First-principles data

- gas-phase ligand-exchange reaction NbHCl₄ + SiH₄ → NbH₂Cl₃ + SiH₃Cl: ωB97M-V//ωB97X-D3(BJ) Eckart tunneling factor at the highest transition state (100 °C) 1, Eckart tunneling factor at the highest transition state (200 °C) 1, Eckart tunneling factor at the highest transition state (300 °C) 1, Eckart tunneling factor at the highest transition state (400 °C) 1
- gas-phase ligand-exchange reaction HfI₄ + SiCl₄ → HfClI₃ + SiCl₃I: ωB97M-V//ωB97X-D3(BJ) Eckart tunneling factor at the highest transition state (100 °C) 1, Eckart tunneling factor at the highest transition state (200 °C) 1, Eckart tunneling factor at the highest transition state (300 °C) 1, Eckart tunneling factor at the highest transition state (400 °C) 1
- Sn(OH)₂Cl₂ + H₂O → Sn(OH)₃Cl + HCl (gas-phase protonolysis): ωB97M-V//ωB97X-D3(BJ) Eckart tunneling factor at the highest transition state (100 °C) 1, Eckart tunneling factor at the highest transition state (200 °C) 1, Eckart tunneling factor at the highest transition state (300 °C) 1, Eckart tunneling factor at the highest transition state (400 °C) 1
- the gas-phase abstraction Sc(Me-amd)3 + H → Sc(CH3NC(CH2)NCH3)(Me-amd)2 + H2, Me-amd: N,N'-dimethylacetamidinate: ωB97M-V//ωB97X-D3(BJ) Eckart tunneling factor at the highest transition state (100 °C) 4.6, Eckart tunneling factor at the highest transition state (200 °C) 2.5, Eckart tunneling factor at the highest transition state (300 °C) 1.9, Eckart tunneling factor at the highest transition state (400 °C) 1.6
- gas-phase protolysis Ru(Me-amd)2(CO)2 + N2H4 → Ru(Me-amd)(NH2NH)(CO)2 + HMe-amd, HMe-amd: N,N'-dimethylacetamidine, Me-amd: N,N'-dimethylacetamidinate: ωB97M-V//ωB97X-D3(BJ) Eckart tunneling factor at the highest transition state (100 °C) 1, Eckart tunneling factor at the highest transition state (200 °C) 1, Eckart tunneling factor at the highest transition state (300 °C) 1, Eckart tunneling factor at the highest transition state (400 °C) 1
- gas-phase protolysis ScCp2Cl + HCOOH → Sc(HCOO)Cp2 + HCl: ωB97M-V//ωB97X-D3(BJ) Eckart tunneling factor at the highest transition state (100 °C) 1, Eckart tunneling factor at the highest transition state (200 °C) 1, Eckart tunneling factor at the highest transition state (300 °C) 1, Eckart tunneling factor at the highest transition state (400 °C) 1
- the gas-phase protolysis Pt(CH3)3Cp + PH3 → Pt(CH3)2(PH2)Cp + CH4: ωB97M-V//ωB97X-D3(BJ) Eckart tunneling factor at the highest transition state (100 °C) 2.1, Eckart tunneling factor at the highest transition state (200 °C) 1.5, Eckart tunneling factor at the highest transition state (300 °C) 1.3, Eckart tunneling factor at the highest transition state (400 °C) 1.2
- gas-phase ligand-exchange reaction InH₂Cl + SiH₄ → InH₃ + SiH₃Cl: ωB97M-V//ωB97X-D3(BJ) Eckart tunneling factor at the highest transition state (100 °C) 1.1, Eckart tunneling factor at the highest transition state (200 °C) 1, Eckart tunneling factor at the highest transition state (300 °C) 1, Eckart tunneling factor at the highest transition state (400 °C) 1